First-principles data

formula	symmetry	case	experimental value	method	remark	surface energy γ [J/m²]
rhombohedral NiAl (nickel monoaluminide)	R3̄m	(112̄0)-oriented surface, 4.1 Å film	-	EAM (force field)	-	1.81
α-quartz silica	P3₂21	(0001)-oriented surface, 5.5 Å film	SiO2 (quartz, P3121): mean surface energy 0.78 J/m² (powder)	PET-OMat-S (machine-learned potential)	-	2.23
rhombohedral Al₄P₃As	R3m	(112̄0)-oriented surface, 5.9 Å film	-	PET-MAD-S 1.6 (machine-learned potential)	-	1.00
tetragonal TaSi₂ (tantalum disilicide)	I4/mmm	(001)-oriented surface, 12.3 Å film	-	GGA-PBE	doubtful: it includes the strain energy of another functional's geometry	1.96
hexagonal ZnSnN₂ (zinc tin nitride)	P6̄m2	(112̄0)-oriented surface, 5.4 Å film	-	GGA-PBEsol	-	1.08
rhombohedral SnGeSeTe	R3m	(112̄0)-oriented surface, 8.4 Å film	-	r2SCAN+rVV10	doubtful: it includes the strain energy of another functional's geometry	0.39
rhombohedral LiAlS₂ (lithium aluminum disulfide)	R3m	(112̄0)-oriented surface, 5.6 Å film	-	vdW-DF-cx	doubtful: it includes the strain energy of another functional's geometry	0.62
trigonal CuLiClBr	P3m1	(112̄0)-oriented surface, 11.6 Å film	-	GGA-PBEsol	-	0.04